DFT (PBEsol) gives a neutral Ga monovacancy (V_Ga) (site 1 of 3) in trigonal As5Ga3In3Sb (P3m1) (36-atom supercell) a theoretical gap between filled and empty levels of 0.000 eV.